Computed values

| crystal | symmetry | system | theory | remark | result |
|---|---|---|---|---|---|
| PtSnSe<sub>4</sub> | P-3m1 | - | WC | - | density of electronic states g(E) within roughly 0.2 eV on either side of the Fermi level 0.158 states/eV per atom |
| Cu | Fm-3m | at 4 GPa | PBE+D3(BJ) | - | density of electronic states g(E) within roughly 0.2 eV on either side of the Fermi level 0.292 states/eV per atom; average Fermi velocity 11.01 10⁵ m/s |
| gamma-Bi<sub>2</sub>Pt | - | -3% equibiaxial strain in (0001), other strain components zero | PBE | - | density of electronic states g(E) within roughly 0.2 eV on either side of the Fermi level 0.364 states/eV per atom; average in-plane stress (σ<sub>xx</sub> + σ<sub>yy</sub>)/2 (tensile > 0) -4.989 GPa |
| TiRu3Al6 | Amm2 | - | rev-vdW-DF2 | - | density of electronic states g(E) within roughly 0.2 eV on either side of the Fermi level 0.420 states/eV per atom |
| ordered TiS<sub>0.5</sub>Se<sub>1.5</sub> | - | two-dimensional crystal | PBEsol | doubtful | density of electronic states g(E) within roughly 0.2 eV on either side of the Fermi level 0.208 states/eV per atom |
| CdGeN<sub>2</sub> | P3m1 | +3% biaxial strain parallel to (0001) | WC | - | density of electronic states g(E) within roughly 0.2 eV on either side of the Fermi level 0.165 states/eV per atom; average Fermi velocity 1.770 10⁵ m/s |
| Mo<sub>3</sub>TiN<sub>4</sub> | P-6m2 | - | PBEsol | - | density of electronic states g(E) within roughly 0.2 eV on either side of the Fermi level 0.453 states/eV per atom |
| VZrSe4 | - | sheet | PBE | - | density of electronic states g(E) within roughly 0.2 eV on either side of the Fermi level 0.502 states/eV per atom; spin polarisation in the vicinity of the Fermi level 81.18 %; maximum spin magnetic moment on a single atom 1.221 μB |
| CoFeMn<sub>2</sub> | Pmm2 | uniaxial strain ∥ [001]: +2%, transverse dimensions constant | PBEsol | doubtful | density of electronic states g(E) within roughly 0.2 eV on either side of the Fermi level 1.129 states/eV per atom; average Fermi velocity 2.779 10⁵ m/s; strain energy 6.679 meV per atom; uniaxial stress σ (positive in tension) 10.33 GPa |
| Nb<sub>3</sub>Te<sub>5</sub>Se | Cm | - | PBE | - | density of electronic states g(E) within roughly 0.2 eV on either side of the Fermi level 0.606 states/eV per atom |
| Fe<sub>2</sub>SbPSe<sub>6</sub> | - | two-dimensional crystal | PBEsol | - | density of electronic states g(E) within roughly 0.2 eV on either side of the Fermi level 0.870 states/eV per atom; spin polarisation in the vicinity of the Fermi level -76.42 %; maximum spin magnetic moment on a single atom 0.770 μB |
| L12 ScGa3 | Pm-3m | - | r2SCAN | - | density of electronic states g(E) within roughly 0.2 eV on either side of the Fermi level 0.417 states/eV per atom |
| NaLiMn2S4 | Pmm2 | - | AM05 | not the ground state | density of electronic states g(E) within roughly 0.2 eV on either side of the Fermi level 0.455 states/eV per atom; spin polarisation in the vicinity of the Fermi level 58.83 %; maximum spin magnetic moment on a single atom 3.803 μB |
| SnPtAu<sub>2</sub> | Fm-3m | - | PBEsol | - | density of electronic states g(E) within roughly 0.2 eV on either side of the Fermi level 0.450 states/eV per atom; average Fermi velocity 7.653 10⁵ m/s |
| TaGe | F-43m | - | AM05 | - | density of electronic states g(E) within roughly 0.2 eV on either side of the Fermi level 0.816 states/eV per atom; average Fermi velocity 3.818 10⁵ m/s |
| NiPdCoFe | Pmmm | - | PBE | - | density of electronic states g(E) within roughly 0.2 eV on either side of the Fermi level 0.670 states/eV per atom; spin polarisation in the vicinity of the Fermi level -57.93 %; maximum spin magnetic moment on a single atom 2.893 μB |